Simulation summary

Q: What does DFT-r2SCAN give for Mg₇Zn₂ (P3̄m1, trigonal)?
A: The permittivity at 633 nm (ε1) is -33 and the permittivity at 633 nm (ε2) is 15.

Q: What does DFT-r2SCAN give for GdRu₃B₂ (P6/mmm, hexagonal)?
A: The permittivity at 633 nm (ε1) is -2.3 and the permittivity at 633 nm (ε2) is 15.

Task: estimate the DFT-r2SCAN result for Ga₅Al₄ (I4/mmm, tetragonal).
Answer: permittivity at 633 nm (ε1) -63 and permittivity at 633 nm (ε2) 21

Task: estimate the DFT-r2SCAN result for ordered Hf₀.₅Ti₁.₅Ru (P4/mmm, tetragonal).
Answer: permittivity at 633 nm (ε1) 2.8 and permittivity at 633 nm (ε2) 29

Task: estimate the r2SCAN+rVV10 result for RaLaCl₄ (C2/c, monoclinic).
Answer: permittivity at 633 nm (ε1) 2.3 and permittivity at 633 nm (ε2) 2.9

Task: estimate the DFT-r2SCAN result for Y₅Au₂Bi (I4/mcm, tetragonal).
Answer: permittivity at 633 nm (ε1) -2.1 and permittivity at 633 nm (ε2) 12

Task: estimate the DFT-r2SCAN result for Pt5Ag4 (I4/mmm).
Answer: permittivity at 633 nm (ε1) -13 and permittivity at 633 nm (ε2) 17

Task: estimate the DFT-r2SCAN result for TiCuIn2 (P4/mmm).
Answer: permittivity at 633 nm (ε1) 8.4 and permittivity at 633 nm (ε2) 18

Task: estimate the DFT-r2SCAN result for Nb5Si2As (I4/mcm).
Answer: permittivity at 633 nm (ε1) -0.49 and permittivity at 633 nm (ε2) 18

Q: What does DFT-r2SCAN give for Sc₃Pd₂AuIn₃ (P6̄2m, hexagonal)?
A: The permittivity at 633 nm (ε1) is -6.9 and the permittivity at 633 nm (ε2) is 25.

Task: estimate the DFT-r2SCAN result for CaCu₄Ge₂ (R3̄m, rhombohedral).
Answer: permittivity at 633 nm (ε1) -8.1 and permittivity at 633 nm (ε2) 13

Task: estimate the r2SCAN+rVV10 result for Tm6FeSb2 (P-62m).
Answer: permittivity at 633 nm (ε1) 2.1 and permittivity at 633 nm (ε2) 12